Computed values

## cesium cerium promethium sulfide Cs4CePm3S8 (R-3m)
r2SCAN+rVV10 results
net magnetic moment excluding Pm 4f moments: 1 μB per formula unit
magnetization μ0M (Pm-4f moments not included): 0.024 T